DFT results

Calculations on Li2AgF3 (space group P-3m1) (at 3 GPa) with HSE06+BSE yield a binding energy of the lowest zero-momentum exciton of 1.770 eV and an excitation energy of the lowest-lying bright excitonic state of 3.426 eV.
With HSE06+BSE, we obtain for CuBC4N4 (space group P-43m) (-1% biaxial strain in the (110) plane) a binding energy of the lowest zero-momentum exciton of 1.614 eV, an excitation energy of the lowest-lying bright excitonic state of 3.366 eV and an index of refraction at 589 nm (excitons included) of 1.929.
Calculations on sodium carbonate (space group P2_1/m) with HSE06+BSE yield a binding energy of the lowest zero-momentum exciton of 3.094 eV and an index of refraction at 589 nm (excitons included) of 1.606. Measurements on Na2CO3 (C2/m) find a refractive index of 1.5 (powder).
Calculations on SnAsO4F (space group C2/m) with HSE06+BSE yield a binding energy of the lowest zero-momentum exciton of 0.884 eV and an index of refraction at 589 nm (excitons included) of 1.788.
Calculations on ScZrTaO6 (space group P4_2nm) with HSE06+BSE yield a binding energy of the lowest zero-momentum exciton of 0.457 eV and an index of refraction at 589 nm (excitons included) of 2.332.
With HSE06+BSE, we obtain for Li5HF4 (space group R-3m) ((0001) biaxial strain, ε = +4.5%) a binding energy of the lowest zero-momentum exciton of 1.853 eV, an excitation energy of the lowest-lying bright excitonic state of 5.020 eV and an index of refraction at 589 nm (excitons included) of 1.605.
Calculations on Ca3HfZrO7 (space group I4mm) with G0W0+BSE yield a binding energy of the lowest zero-momentum exciton of 0.552 eV and an index of refraction at 589 nm (excitons included) of 1.970.
Calculations on Ca2HfTiO6 (space group I4/m) with G0W0+BSE yield a binding energy of the lowest zero-momentum exciton of 0.564 eV, an excitation energy of the lowest-lying bright excitonic state of 4.547 eV and an index of refraction at 589 nm (excitons included) of 2.239.
Calculations on AlB4N5 (space group I-4m2) (-0.5% biaxial strain in the (100) plane) with HSE06+BSE yield a binding energy of the lowest zero-momentum exciton of 0.376 eV and an index of refraction at 589 nm (excitons included) of 2.147.
Calculations on scheelite-type yttrium orthovanadate (uniaxially strained by -4.5% along [001], zero transverse strain) with HSE06+BSE yield a binding energy of the lowest zero-momentum exciton of 0.944 eV, an excitation energy of the lowest-lying bright excitonic state of 3.822 eV and an index of refraction at 589 nm (excitons included) of 2.290. Experimentally, unstrained YVO4 (I41/amd) has a refractive index of 1.97 (at 800 nm).
With HSE06+BSE, we obtain for Rb2LaReN4 (space group I-4) (at 1 GPa) (remark: doubtful) a binding energy of the lowest zero-momentum exciton of 0.531 eV and an excitation energy of the lowest-lying bright excitonic state of 2.532 eV.
Calculations on cesium hexafluoroaluminate (space group I4/m) with G0W0+BSE yield a binding energy of the lowest zero-momentum exciton of 1.269 eV and an index of refraction at 589 nm (excitons included) of 1.479.